EV93 gives Pd4NiPt (P1) a magnetic moment of 0.4 μB/atom. LDA predicts that a nanosheet of FeNiTe (P-3m1) (N = 2 layers) has a magnetic moment of 0.8 μB/atom. r²SCAN+rVV10 predicts that Ca2NiWO6 (P21/c) has a magnetic moment of 0.2 μB/atom. r²SCAN+SOC predicts that a nanosheet of CdCl2-type CoCl2 (R-3m) (N = 2 layers) has a magnetic moment of 1.0 μB/atom. AM05 predicts that MnRu3Ga2 (P2/m) has a magnetic moment of 0.4 μB/atom. PBEsol gives a thin (110)-oriented layer of GdCu (~12 Å thick) a magnetic moment of 3.6 μB/atom. PBEsol predicts that a full-Heusler MnCo2Al(110) slab (6.0 Å thin film) has a magnetic moment of 1.1 μB/atom. HSE06 gives a Mn2Rh6B(111) slab (Fm-3m) (13.4 Å thin film) a magnetic moment of 1.2 μB/atom. LDA gives a CoPt2(001) slab (Cmcm) (3.8 Å thin film) a magnetic moment of 0.9 μB/atom. r²SCAN+rVV10 gives the (100) surface of Ni7Al (I4/mmm) (5.2 Å film) a magnetic moment of 0.5 μB/atom. BEEF-vdW predicts that a CoNi(11-20) slab (P-6m2) (6.1 Å thin film) has a magnetic moment of 1.2 μB/atom. HSE06 predicts that a (100) film of LuFe4Ge2 (about 10 Å thick, with Si for the outermost Ge) has a magnetic moment of 1.5 μB/atom. r2SCAN gives a nanosheet of β-H2CoO2 (number of layers: 1) a magnetic moment of 0.6 μB/atom. rMS-RPBEl gives a Fe8Si(101) slab (I4/mmm) (9.3 Å thin film) a magnetic moment of 2.2 μB/atom. HSE06 predicts that the (11-20) surface of CaRuO3 (R-3c) (8.2 Å film) has a magnetic moment of 0.4 μB/atom. PBEsol gives HfCrP (Pnma) a magnetic moment of 0.3 μB/atom. r2SCAN predicts that Ti2RuFe2IrGa2 (P-4m2) has a magnetic moment of 0.1 μB/atom. PBEsol gives a sheet of Nb3ReSe8 (Cm) (2 layers) a magnetic moment of 0.0 μB/atom. r²SCAN+rVV10 predicts that RbLiRuF6 (P312) has a magnetic moment of 0.2 μB/atom. r2SCAN gives CrW5Pt2 (P-4m2) a magnetic moment of 0.3 μB/atom. r²SCAN+D3(BJ) gives V2TaMoS8 (Imm2) a magnetic moment of 0.2 μB/atom. rev-vdW-DF2 gives a nanosheet of Mg2VBr6 (C2/m) (N = 2 layers) a magnetic moment of 0.3 μB/atom. vdW-DF2 predicts that Ti7Fe4Co2 (C2/m) has a magnetic moment of 0.2 μB/atom. sX-LDA gives a nanosheet of CoFCl (P21/m) (number of layers: 1) a magnetic moment of 1.0 μB/atom.